{"compound": "(110) tetragonal Y₂HfN₃ surface", "space_group": "I4/mmm", "system": "slab thickness = 9.5 Å", "method": "PBEsol", "E_surf [J m⁻²]": 1.16}
{"compound": "Ti2Ni2Al", "space_group": "P4/mbm", "system": "(100) surface, 10.1 Å film", "method": "vdW-DF-cx", "remark": "doubtful: it includes the strain energy of another functional's geometry", "E_surf [J m⁻²]": 2.80}
{"compound": "(010) monoclinic Cd₂OS surface", "space_group": "Cm", "system": "slab thickness = 7.7 Å", "method": "PBEsol", "E_surf [J m⁻²]": 0.50}
{"compound": "HfZrNb2N4", "space_group": "P3m1", "system": "(11-20) surface, 4.6 Å film", "method": "HSEsol", "remark": "doubtful: it includes the strain energy of another functional's geometry", "E_surf [J m⁻²]": 2.75}
{"compound": "(100) orthorhombic Sr₃AsBi surface", "space_group": "Pmmn", "system": "slab thickness = 9.6 Å", "method": "PET-MAD-S 1.6 (machine-learned potential)", "E_surf [J m⁻²]": 0.71}
{"compound": "(101) tetragonal ScW surface", "space_group": "P4/nmm", "system": "slab thickness = 11.8 Å", "method": "MACE-MPA-0 (machine-learned potential)", "E_surf [J m⁻²]": 1.79}
{"compound": "(100) tetragonal LaIr₂Al₂ surface", "space_group": "P4/nmm", "system": "slab thickness = 6.4 Å", "method": "optB88-vdW", "remark": "doubtful: it includes the strain energy of another functional's geometry", "E_surf [J m⁻²]": 1.66}
{"compound": "(110) tetragonal Mg₃Au₄Zn surface", "space_group": "P4/mmm", "system": "slab thickness = 11.5 Å", "method": "PET-OMAD-S (machine-learned potential)", "E_surf [J m⁻²]": 0.87}
{"compound": "(100) orthorhombic ScCuB surface", "space_group": "Cmcm", "system": "slab thickness = 5.1 Å", "method": "PET-MAD-S 1.6 (machine-learned potential)", "E_surf [J m⁻²]": 2.40}
{"compound": "(100) monoclinic PtNi₆Zn₂ surface", "space_group": "C2/m", "system": "slab thickness = 11.3 Å", "method": "vdW-DF", "remark": "doubtful: it includes the strain energy of another functional's geometry", "E_surf [J m⁻²]": 1.97}
{"compound": "LaNiGe2", "space_group": "Cmcm", "system": "(001) surface, 6.3 Å film", "method": "LDA", "remark": "doubtful: it includes the strain energy of another functional's geometry", "E_surf [J m⁻²]": 1.44}
{"compound": "(0001) rhombohedral Nb₃W surface", "space_group": "R3̄m", "system": "slab thickness = 4.6 Å", "method": "SCAN+rVV10", "remark": "doubtful: it includes the strain energy of another functional's geometry", "E_surf [J m⁻²]": 3.00}